HgMg7S6Se2 in P3m1 by DFT-HSE06 -> E_f -1.34 eV/atom
SnHg2Zn3Se6 in C2 by DFT-PBEsol -> E_f -0.32 eV/atom
MnSi2 in Fm-3m by OFR2 -> E_f -0.08 eV/atom
K2SBr3F3 in Fmm2 by DFT-HSE06 -> E_f -1.45 eV/atom
In3Al5P6As2 in R3m by PET-OMAD-S (machine-learned potential) -> E_f -0.38 eV/atom
NaLiRaSnS4 in I-4 by DFT-PBEsol -> E_f -1.22 eV/atom
Zr2PtNi3Si4 in P-4m2 by PET-OMat-S (machine-learned potential) -> E_f -0.84 eV/atom
Ti2HfC in P63/mmc by DFT-PBEsol -> E_f -0.49 eV/atom
AlYAu2 in Fm-3m by WC -> E_f -0.74 eV/atom
wurtzite AlSb by DFT-PBEsol -> E_f -0.11 eV/atom; vs experiment: AlSb (F-43m): formation enthalpy -50.2 kJ/mol, or -0.26 eV/atom
Ta7Co in I4/mmm by PET-OMat-S (machine-learned potential) -> E_f 0.00 eV/atom
Sr3As2O8 in R-3m by DFT-r2SCAN -> E_f -2.55 eV/atom; vs experiment: formation enthalpy -800.7 kcal/mol (single crystal, 298 K)